First-principles data

Formula	Space group	Case	Theory	Result
NpAg₃Cl₇	Cm, no. 8	-	r2SCAN+rVV10	magnetization M 0.3 Bohr magnetons per atom
SnPuCuS₃	P2₁/m, no. 11	-	r²SCAN	CBM effective mass 3.20 m_0
AgAu2InTe4	I-42m	-	r2SCAN+rVV10	formation energy from the elements -0.1 eV/atom
AlCu₁₁Y	C2/m, no. 12	-	r²SCAN	Y 4d projected DOS at the Fermi level (states/eV per Y atom) 0.74; Cu 3d projected DOS at the Fermi level (states/eV per Cu atom) 0.10; Al 3p projected DOS at the Fermi level (states/eV per Al atom) 0.57
CoSr₂O₄	C2/m, no. 12	-	r2SCAN+U	formation energy from the elements -2.3 eV/atom
Li2MgRuO4	P2/m	-	r²SCAN	formation energy from the elements -2.0 eV/atom
LiMnVP₂O₈F₂	P1, no. 1	-	r2SCAN+U	formation energy from the elements -2.6 eV/atom
ScCd₂CsBr₈	C2/m, no. 12	-	r2SCAN+rVV10	density-of-states mass of conduction electrons 1.8 m_0; effective conduction band density of states (300 K) 6.2e+19 per cm³; energy separation between the two lowest conduction bands 0.40 eV; effective hole mass 2.2 m_0; mh* (DOS) 2.9 m_0; valence-band effective DOS at room temperature 1.3e+20 per cm³
Bi₃SbAs₄	Pm-3m, no. 221	-	r2SCAN+rVV10	Bi 6s projected DOS at the Fermi level (states/eV per Bi atom) 0.017; Bi 6p projected DOS at the Fermi level (states/eV per Bi atom) 0.067; Sb 5s projected DOS at the Fermi level (states/eV per Sb atom) 0.024; Sb 5p projected DOS at the Fermi level (states/eV per Sb atom) 0.22; As 4s projected DOS at the Fermi level (states/eV per As atom) 0.010; As 4p projected DOS at the Fermi level (states/eV per As atom) 0.096
double perovskite FeCa₂SbO₆	-	antimony-121 Mössbauer spectra	r²SCAN	Sb IS vs. InSb 8.05 mm/s
La₂Cs₂Te₃S	P3m1, no. 156	-	r2SCAN+rVV10	computed direct band gap 2.25 eV; computed electronic band gap Eg with SOC included 1.57 eV
Al₃Ni₂Nd	P6/mmm, no. 191	-	r²SCAN	Nd 5d projected DOS at the Fermi level (states/eV per Nd atom) 0.64; Ni 3d projected DOS at the Fermi level (states/eV per Ni atom) 0.63; Al 3p projected DOS at the Fermi level (states/eV per Al atom) 0.40